1. Sr₂PtH₆(110) surface (Cmce), film 5.1 angstroms in thickness: DFT (r2SCAN) CBM depth below vacuum 1.72 eV
2. diamond (C), (111) face, 4.1 Å thick hydrogen-passivated film: hybrid DFT (HSE06) CBM depth below vacuum 0.79 eV
3. CmCl₃(101̄0) surface (P6₃/m), film 6.4 angstroms in thickness: DFT (r2SCAN) CBM depth below vacuum 4.37 eV
4. CdHg₂Zn₂Te₅(100) surface (I4̄m2), film 4.5 angstroms in thickness: DFT (PBEsol) CBM depth below vacuum 3.54 eV
5. GeP (R3m), sheet, 2 layers: HSE12 CBM depth below vacuum 4.20 eV
6. Cs2Cd2SnTe4 (C2/m), (010) surface, 7.0 Å film: DFT (PBEsol) CBM depth below vacuum 2.32 eV
7. ScInCrF₆(100) surface (C2), film 8.7 angstroms in thickness: r2SCAN+rVV10 CBM depth below vacuum 2.99 eV
8. SnS₂, 2D sheet: DFT (LDA) CBM depth below vacuum 5.41 eV
9. monoclinic HfO₂(100) surface (P2₁/c), film 10.0 angstroms in thickness: hybrid DFT (HSE06) CBM depth below vacuum 3.01 eV; vs measured: HfO2 (phase not stated): electron affinity 2.5 eV
10. ScInZnSe3 (P21/m), (100) surface, 14.6 Å film: sX-LDA CBM depth below vacuum 3.85 eV
11. AcGaF6 (R-3m), (11-20) surface, 10.7 Å film: DFT (r2SCAN) CBM depth below vacuum 2.37 eV
12. InGa2B2Sb5 (R3m), (11-20) surface, 8.2 Å film: optPBE-vdW CBM depth below vacuum 4.43 eV